Calculations on RuH2(PF3)* → RuH2* + PF3* on Ru/Si-terminated RuSi(110) with the CsCl structure with r²SCAN+rVV10//rev-vdW-DF2 (remark: this method puts whole depositions too far uphill) yield a ΔEr (each adsorbed species calculated separately) of 0.20 eV.

Calculations on the reaction AlH(Me-amd)* → Al(Me-amd)* + H* on Al/Rh-terminated RhAl(110) (Me-amd: N,N'-dimethylacetamidinate) with rev-vdW-DF2 (remark: this method puts whole depositions too far uphill) yield a ΔEr (each adsorbed species calculated separately) of -0.03 eV.

With RPBE//rev-vdW-DF2, we obtain for SiI2OCH(CH2N(CH3)2)(CH3)* → SiI2* + dmap* on the Ni/Si-terminated NiSi(111) surface (dmap: 1-dimethylamino-2-propoxide) (remark: not checked against measurements; the surface itself rearranges; a bond is so stretched that an adsorbate may be little more than its pieces) a ΔEr (each adsorbed species calculated separately) of -0.49 eV.

With optB88-vdW//rev-vdW-DF2, we obtain for dissociation of adsorbed AlBrI3 into AlI3* and Br* on Al-terminated Al3Ta(110) (remark: this method puts whole depositions too far uphill; a bond is so stretched that an adsorbate may be little more than its pieces) a ΔEr (each adsorbed species calculated separately) of -0.62 eV.